At the HSE06 hybrid DFT level, O on C's site near the interface of SiO2 on the polar faces of 4H-SiC (0.5 Å into the 4H-SiC from interface 1, the Si face, (0001), of 4H-SiC against SiO2, at a site bonded to 4 Si) (remark: one site in one model; its depth differs with its charge; this method missed its lab check) shows an effective correlation energy U for defect charge q = +1 of 0.47 eV.